Crystal; System; Method; Remark; Formation energy spread (1σ) over sites at charge -1 [eV]
H interstitial in amorphous In-Sn-O (In:Sn = 1:1); Fermi level at the conduction band minimum, against ½H2; DD-PBE0; "a learned potential made the glass; not checked against measurements; some of its traps are shallow in r2SCAN, and may ionise in a larger cell"; 0.37